Simulation summary

We ran HISS on a 2D form of H2P2ZrO6 in No. 147 (1L) and found that its conduction band minimum below the vacuum level is 1.10 eV.